| Formula | Symmetry | Functional | E$_f$ [eV atom⁻¹] |
|---|---|---|---|
| HfRhAl | Pnma | r2SCAN | -0.91 |